{"compound": "W3Mo5N8", "space_group": "Cm", "method": "PET-MAD-S 1.6 (machine-learned potential)", "E_f [eV/atom]": -0.48}
{"compound": "rhombohedral In2GaAlSb4", "space_group": "R3m, rhombohedral", "method": "r²SCAN", "V/N [Å³ per atom]": 32.2}